CCSD(T)//ωB97X-D3(BJ) predicts that dissociative electron ionisation of an isolated WF4Cl2 molecule into WF3Cl2⁺, atomic fluorine and 2 outgoing electrons (remark: not checked against measurements; some of this molecule's thresholds have a large triples correction) has a 0 K thermochemical threshold energy of 13.13 eV.
PBE0-D3(BJ)//ωB97X-D3(BJ) predicts that the gas-phase dissociative electron attachment e⁻ + LaCl2(OEt) → LaCl2 + OEt⁻ (remark: not checked against measurements) has a 0 K thermochemical threshold energy of 3.30 eV.
B2GP-PLYP-D3(BJ)//ωB97X-D3(BJ) gives the gas-phase dissociative electron attachment e⁻ + LaCl2(NHtBu) → LaCl(NHtBu)⁻ (rearranged) + Cl (remark: not checked against measurements) a 0 K thermochemical threshold energy of 4.42 eV.
PBE0-D3(BJ)//ωB97X-D3(BJ) predicts that the gas-phase dissociative electron attachment e⁻ + LaH(tBu)2 → LaH(tBu)⁻ + tBu (remark: not checked against measurements) has a 0 K thermochemical threshold energy of 1.69 eV.